Calculated properties

HfZrO4 in Pc, Ta on Hf's site next to a vacancy of O, polar orthorhombic phase, Hf and Zr in alternate (001) planes, charge 0, spin 1/2, on the O site with 2 Hf and 2 Zr at a mean 2.19 Å, about C1 symmetry, nucleus: Zr with 6 O at 2.07 to 2.21 Å, 3.32 Å from the atom with the most spin; DD-PBE0 on HSE06 geometries (remark: hardly checked against measurements for such a metal; the isotropic part lacks core polarization); ⁹¹Zr dipolar hyperfine term T (A∥ = a_iso + 2T): -1.53 MHz
amorphous mixed oxide of indium, gallium and zinc in the atomic proportions 5:1:6, O atom (bonded to 2 In and 2 Zn; 3.43 Å from the defect) at an O vacancy holding two H (charge +2; as one H on metal and a hydroxyl; the missing O was bonded to 1 In and 2 Zn; nearest metals Zn at 1.9 Å, Zn at 2.0 Å, In at 2.2 Å, Zn at 2.7 Å and Zn at 3.1 Å); r²SCAN (remark: not checked against measurements; a learned potential made the glass; without the cell's charged background, about 0.2 eV higher per unit of positive charge; with the core hole its sign may differ); O 1s XPS binding energy shift (initial-state approximation) referenced to the mean of all O sites in the defect-free film: -0.27 eV; change in the atom's initial-state O 1s binding energy on introducing the defect: -0.31 eV
amorphous mixed oxide of indium, gallium and zinc in the atomic proportions 2:3:1, O atom (bonded to 1 In and 2 Ga; 3.85 Å from the defect) at an O vacancy (charge 0; the missing O was bonded to 2 In, 1 Ga and 1 Zn; nearest metals In at 1.9 Å, Ga at 2.2 Å, Zn at 2.4 Å, In at 2.8 Å and Ga at 3.5 Å); r²SCAN (remark: not checked against measurements; a learned potential made the glass; with the core hole its sign may differ); O 1s XPS binding energy shift (initial-state approximation) referenced to the mean of all O sites in the defect-free film: -0.43 eV; change in the atom's initial-state O 1s binding energy on introducing the defect: -0.10 eV
Cu(111)/Si-terminated 3C-SiC(111) coincidence interface containing W, areal solute density 1/0.72 nm⁻², commensurate 13:9 surface cells, θ = 13.9°, ε(SiC) = -1.4%, -1.4%; r²SCAN (remark: not checked against measurements; an idealized interface, with no sites tried inside the SiC); impurity segregation energy from substitutional solution in bulk copper, energetically most favourable site (negative if bound): -1.16 eV